Q: What does r2SCAN give for the europium bismuth tungsten oxide EuBiW2O9 in Pnma?
A: The Eu spin magnetic moment m_s is 5.93 Bohr magnetons.